First-principles data

formula, space group, system, functional, remark, result
Sn2ZnSSe2, "P3m1, No. 156", -, TM, doubtful: the gap is so narrow that the bands may be crossed or inverted, calculated energy gap 0.0 eV
BaHN, "I4mm, No. 107", -, OFR2, -, atomic volume 17 Å³/atom
InGa2AlP4, "Cm, No. 8", -, GFN1-xTB (tight binding), -, atomic volume 23 Å³/atom
Li2AlGaI8, "C2, No. 5", -, SevenNet-l3i5 (machine-learned potential), -, atomic volume 45 Å³/atom
ZrPt2Se3Te3, "P3m1, No. 156", -, r2SCAN+D3(BJ), -, D(E) averaged from about 0.2 eV below to about 0.2 eV above E_F 0.199 states/eV per atom
Sr2Hf3S8, C2/m, at 2 GPa, r2SCAN, -, ε(0) 17
RbMgAgTe2, "I-4m2, No. 119", -1% uniaxial strain along [001], r2SCAN, -, calculated smallest direct gap 2.109 eV
HfSnO4, "Cmmm, No. 65", -1.5% biaxial strain in the (100) plane, AM05, -, calculated energy gap 2.5 eV
GdGa3O6, "R3, No. 146", "+2.4% uniaxial strain along [0001], other dimensions held", PBEsol+SOC, -, largest local spin magnetic moment μ_spin 6.737 μB; largest single-atom μ_orb (magnitude) 0.018 μB
ordered Sc0.5Ga0.5N, "P2/m, No. 10", -1.2% biaxial strain in the (100) plane, PET-OMAD-S (machine-learned potential), -, atomic volume 10 Å³/atom
Li3Cl2At, "Imm2, No. 44", -, AM05, -, atomic volume 25 Å³/atom
V5Cu, "Cmmm, No. 65", -, MACE-MPA-0 (machine-learned potential), -, K_0 144 GPa